First-principles data

Crystal, Space group, Case, Theory, ΔEf [eV/atom]
ZrTaO3F3, Pnma, -, r2SCAN+rVV10, -3.59
Y3O4, No. 164, -, r2SCAN+rVV10, -3.52
V2CrAlO6, No. 146, -, hybrid DFT (HSE06), -2.74
NbHf3N4, No. 139, -, DFT-PBEsol, -1.71
Be2MgTe3, No. 36, -, DFT (r2SCAN), -0.63
Mo8N5, No. 115, -, DFT (r2SCAN), -0.31
NbTi4C4, No. 87, -, DFT (r2SCAN), -0.88
Ta2Hf6BaSb4S24, No. 162, -, DFT (r2SCAN), -1.27
H3P7O9, P1, no spin, DFT (r2SCAN), -1.44
Al3Au2AgTi3, No. 63, -, DFT (r2SCAN), -0.22
ordered TlIn16Se7.5S15.5, No. 6, -, hybrid DFT (HSE06), -0.61
GaPt3Sb, No. 129, -, DFT (r2SCAN), -0.41